Computed values

Crystal, Case, Theory, Total net spin on magnesium atoms [electrons], Total net spin on niobium atoms [electrons], Total net spin on oxygen atoms [electrons]
magnesia (MgO), "Nb(Mg), charge 0, spin 3/2, about Oh symmetry", PBEsol on HSE06 geometries, 0.20, 2.08, 0.71